First-principles data

Within HSE06 on r2SCAN geometries, a Ga atom (bonded to 4 O; 3.24 Å from the defect) at an O vacancy holding two H (charge +2; as one H on metal and a hydroxyl; the missing O was bonded to 2 In and 1 Ga; nearest metals Ga at 1.8 Å, In at 2.3 Å, In at 2.4 Å, Ga at 3.2 Å and In at 3.4 Å) in underdense amorphous InGaZnO4 of density 5.24 g/cm³ (remark: such values missed their lab check; a learned potential made the glass) is found to have a nuclear quadrupole coupling constant C_Q of ⁷¹Ga of -23.8 MHz.